crystal & space group & case & functional & remark & result \\
\hline
bare Cu(111) & - & full inhibitor layer of chlorotrimethylsilane (bound by SiMe3Cl → SiC3H9* + Cl*), 1.48 nm² cell, 2.0 molecules per nm² & r2SCAN+rVV10 & this layer may not form & workfunction 4.25 eV \\
an adlayer of CH3C on Co/Si-terminated CoSi(100) & - & 1.17 nm² cell & rev-vdW-DF2 & - & work function at an adsorbate density of 7.7 nm⁻² 3.62 eV; mean atoms-in-molecules (Bader) net charge per adsorbate at 7.7 per square nanometre -1.19 e \\
nickel monoaluminide & No. 221 & freestanding (110) thin film (t = 1.21 nm), 6 layers of atoms, upper face decorated with ordered hydrogen adatoms at an areal density of 8.6 nm⁻² & PBEsol on rescaled r2SCAN geometries & this method missed its lab check on elements' work functions & average work function of the top and bottom surfaces 4.60 eV \\
Co lattice-matched in-plane to an Pt(110) substrate & - & 3 ML & r2SCAN+rVV10 & the slab's magnetism may be an artefact; two layers have merged into one denser, buckled layer & electron work function 4.79 eV; d$_{min}$(first layer–Pt_sub) 2.52 Å; average Bader charge of the first-layer atoms 0.36 e; unsigned Hirshfeld spin moment per atom in the outermost layer 2.07 Bohr magnetons; top-layer d-band centroid relative to the Fermi energy -2.02 eV \\
tantalum monoarsenide & No. 109 & unsupported Ø 0.8 nm nanowire with [110] axial orientation, made, 14 atoms per unit cell, composition Ta$_7$As$_7$ & PBEsol on rescaled r2SCAN geometries & this method missed its lab check on elements' work functions; partly reconstructed from the ideal cut & Φ 4.54 eV \\
intermetallic IrAl & No. 221 & freestanding (111) thin film (t = 1.12 nm), 13-atomic-layer slab with two Al-terminated surfaces & RPBE on rescaled r2SCAN geometries & this method missed its lab check on elements' work functions & Φ 4.58 eV \\
TiN(111), with a full layer of O in the places of the next N, and H on one O in three & - & full inhibitor layer of bis(dimethylamino)dimethylsilane (bound by SiMe2(NMe2)2 + H* → SiC4H12N* + C2H7N), 1.62 nm² cell, 1.8 molecules per nm² & r2SCAN+rVV10 & sensitive to the site; some protons have moved; this layer may not form & workfunction 2.38 eV \\
PF$_3$ adlayer on the Ir(111) surface & - & 1.03 nm² surface supercell & rev-vdW-DF2 & - & work function at an adsorbate density of 3.9 nm⁻² 5.49 eV; mean atoms-in-molecules (Bader) net charge per adsorbate at 3.9 per square nanometre 0.15 e; work function at an adsorbate density of 4.8 nm⁻² 5.53 eV; mean atoms-in-molecules (Bader) net charge per adsorbate at 4.8 per square nanometre 0.13 e; work function at an adsorbate density of 5.8 nm⁻² 5.53 eV; mean atoms-in-molecules (Bader) net charge per adsorbate at 5.8 per square nanometre 0.12 e \\
CH$_3$O adlayer on the Si-terminated CoSi$_2$ (111) facet & - & 1.12 nm² surface supercell & rev-vdW-DF2 & the surface itself rearranges; at best metastable in rev-vdW-DF2; may be far too high, as forms that rebuild the surface were set aside & work function at an adsorbate density of 13.5 nm⁻² 2.63 eV; mean atoms-in-molecules (Bader) net charge per adsorbate at 13.5 per square nanometre -0.79 e \\
pseudomorphic Cu on monolayer h-BN & - & 3 ML & r2SCAN+rVV10 & - & electron work function 4.96 eV; d$_{min}$(first layer–N_sub) 3.15 Å; average Bader charge of the first-layer atoms -0.02 e; unsigned Hirshfeld spin moment per atom in the outermost layer 0.00 Bohr magnetons; top-layer d-band centroid relative to the Fermi energy -2.63 eV \\
elemental rhodium & No. 225 & freestanding (111) thin film (t = 1.76 nm), 8 layers of atoms, upper face decorated with ordered oxygen adatoms at an areal density of 8 nm⁻² & DFT-r2SCAN & this method missed its lab check on elements' work functions; magnetic here, unlike the bulk, perhaps spuriously & average work function of the top and bottom surfaces 5.65 eV \\
cobalt monoaluminide & No. 221 & unsupported Ø 0.78 nm nanowire with [100] axial orientation, made, 12 atoms per unit cell, composition Al$_6$Co$_6$ & RPBE on rescaled PBEsol geometries & this method missed its lab check on elements' work functions & Φ 4.16 eV \\
adlayer of atomic P on Si-terminated IrSi(011) (axes b < a < c) & - & 1.57 nm² surface supercell & rev-vdW-DF2 & the surface itself rearranges; lies above a mixture of thinner and denser layers in rev-vdW-DF2 & work function at an adsorbate density of 11.4 nm⁻² 5.01 eV; mean atoms-in-molecules (Bader) net charge per adsorbate at 11.4 per square nanometre -0.14 e \\
tantalum(III) nitride & No. 187 & unsupported Ø 0.87 nm nanowire with [0001] axial orientation, made, 16 atoms per unit cell, composition Ta$_8$N$_8$ & DFT-r2SCAN & this method missed its lab check on elements' work functions; magnetic here, unlike the bulk, perhaps spuriously & Φ 4.26 eV \\
NO* on Si-terminated PtSi(011) (axis setting b < a < c) & - & 1.58 nm² surface supercell & rev-vdW-DF2 & - & work function at an adsorbate density of 5.1 nm⁻² 6.54 eV; mean atoms-in-molecules (Bader) net charge per adsorbate at 5.1 per square nanometre -1.71 e \\
pseudomorphic V on Pt(100) & - & 1 monolayer & r2SCAN+rVV10 & - & electron work function 4.16 eV; d$_{min}$(first layer–Pt_sub) 2.60 Å; average Bader charge of the first-layer atoms 0.77 e; unsigned Hirshfeld spin moment per atom in the outermost layer 2.89 Bohr magnetons; top-layer d-band centroid relative to the Fermi energy 0.57 eV \\